Calculations on the (001) surface of monoclinic Ag3Al in C2/c (11.7 Å slab) with HSE06 yield a theoretical electronic band gap of 0.00 eV.
Calculations on the (001) surface of monoclinic Ag2CuIn4 in C2/m (16.2 Å slab) with HSE12s yield a theoretical electronic band gap of 0.00 eV.
With optB88-vdW, we obtain for the (110) surface of tetragonal Al5Rh4Ru in P4/mmm (4.2 Å slab) a theoretical electronic band gap of 0.00 eV.
Calculations on tetragonal AgHfNb in P4/nmm with r²SCAN+SOC yield a theoretical electronic band gap of 0.00 eV.